Simulation summary

InHg<sub>2</sub>CuS<sub>4</sub> (space group Pmn2<sub>1</sub>, #31), zinc on the copper site, site fraction 1/4; HSE06 hybrid DFT (remark: doubtful: it includes the strain energy of another functional's geometry); ΔE<sub>sub</sub> 0.11 eV
arsenic(III) selenide (As<sub>2</sub>Se<sub>3</sub>) (space group C2/m, #12), sodium on the arsenic site (6-fold site), site fraction 1/12; MACE-MPA-0 (machine-learned potential) (remark: doubtful: it includes the strain energy of another functional's geometry); ΔE<sub>sub</sub> -1.11 eV